With DFT (r2SCAN), we obtain for Zn3Be2O5 in P21 an E_f of -2.15 eV atom⁻¹.
Calculations on GaNi18O38 in R-3 (double counting: following, bands: r2scan, kelvin: 600) with r2SCAN+DMFT at 600 K, paramagnetic yield a band gap of the paramagnetic state from DMFT of 0.0 eV, a DMFT mass renormalization of 1.08, a Sommerfeld constant per formula unit calculated within DMFT of 63.8 mJ/(mol K²), a largest long-lived local moment of the paramagnet along a single axis from dynamical mean-field theory of 0.06 μ_B and a largest equal-time local moment ⟨m_z²⟩^(1/2) from dynamical mean-field theory (DMFT) of 1.18 μ_B.
Calculations on VCrBO5 in C2/c with DFT (r2SCAN) yield a computed bandgap of 0.50 eV.
Calculations on Ca5GeP2 in I-4m2 with DFT (r2SCAN) yield a mean atomic volume of 31.0 Å³ per atom.
Calculations on IrSc2SrO6 in P1 with DFT (r2SCAN) (remark: the magnetic order is undecided) yield a maximum local magnetic moment of 0.76 μ_B, a saturation magnetisation μ_0M_s of 0.00 T, an absolute spin polarisation at the Fermi level of 0.00 % and an energy by which FM order is favored over the best competing order of -3 meV per magnetic atom.
Calculations on Mg5Se3S2 in C2/m with r2SCAN+rVV10 yield a magnetization M of 0.00 μB/atom.
Calculations on NbTi2O5 in P-1 with r2SCAN+U yield a mean atomic volume of 11.8 Å³ per atom.
With DFT (r2SCAN), we obtain for YSi5 in P-3m1 a mean atomic volume of 19.8 Å³ per atom.
With DFT (r2SCAN), we obtain for TaMgO3 in P-3c1 a mean atomic volume of 10.8 Å³ per atom.
With DFT (PBEsol), we obtain for NiFeAs in P4/nmm (remark: the magnetic order is undecided) a magnetization M of 0.00 μB/atom.
With r2SCAN+rVV10, we obtain for Ga3BiO6 in C2/m a magnetization M of 0.00 μB/atom.
Calculations on TcNbO5 in P-1 with a learned potential, on a structure that the potential relaxed and DFT didn't yield an equilibrium volume V_0 from ML force field relaxation only (no DFT relaxation) of 11.33 Å³ per atom, a ΔE_f with both energy and relaxation from an ML potential instead of DFT of -2.077 eV atom⁻¹ and a ΔE_MLIP vs. competing phases (MLIP-relaxed, not DFT-relaxed) of 55 meV per atom.
With DFT (r2SCAN), we obtain for TiRbTe2 in R-3m (remark: the magnetic order is undecided) a maximum local magnetic moment of 0.99 μ_B, a saturation magnetisation μ_0M_s of 0.09 T and an absolute spin polarisation at the Fermi level of 100 %.
With r2SCAN+rVV10, we obtain for PtBi2O5 in Immm (non-spin-polarized) an E_f of -1.05 eV atom⁻¹.
With DFT (r2SCAN), we obtain for ScY3P4 in Pm-3m a shear modulus G of 65 GPa and an E of 158 GPa.
With DFT (r2SCAN), we obtain for Ta3LiN4(011) in Pmma a work function Φ of 3.82 eV.
Calculations on Mn4V5C3 in I4/mmm (double counting: fixed, bands: pbesol, kelvin: 600) with PBEsol+DMFT at 600 K with a fixed double counting yield a minimum of the magnetic-ion character at the VBM and at the CBM (DMFT, 0 if gapless or if the gap is set by a wide band) of 0.00 %.
Calculations on Fe3Si in Pm-3n (double counting: fixed, bands: pbesol, kelvin: 600) with PBEsol+DMFT at 600 K with a fixed double counting, paramagnetic yield a band gap of the paramagnetic state from DMFT of 0.0 eV, a DMFT mass renormalization of 3.36, a Sommerfeld constant per formula unit calculated within DMFT of 82.8 mJ/(mol K²), a largest long-lived local moment of the paramagnet along a single axis from dynamical mean-field theory of 1.41 μ_B and a largest equal-time local moment ⟨m_z²⟩^(1/2) from dynamical mean-field theory (DMFT) of 2.16 μ_B. When Fe3Si (Fm-3m) is measured, the band gap is 0 eV (metallic, no gap).
With DFT (r2SCAN), we obtain for Fe2PdSi2 in I4/mmm (no spin) a computed bandgap of 0.00 eV.
With hybrid DFT (HSE06), we obtain for GdSbO3 in P21/m a computed bandgap of 2.85 eV.
With DFT (r2SCAN), we obtain for Al4Ge3 in R-3m a theoretical density of 3.54 g/cm³, an energy relative to competing phases of 84 meV per atom, a cohesive energy of 3.63 eV atom⁻¹ and a D(E_F) of 0.19 per eV per atom.
Calculations on Cr8InCd3AsSe3S12(110) in Pm with DFT (r2SCAN) (remark: may be polar) yield a surface energy γ of 0.72 J m-2.
With r2SCAN+rVV10, we obtain for Sn3N2 in P-3m1 (non-spin-polarized) a mean atomic volume of 18.2 Å³ per atom.
With r2SCAN+U, we obtain for MnGeBO5 in Pnma an E_f of -2.13 eV atom⁻¹.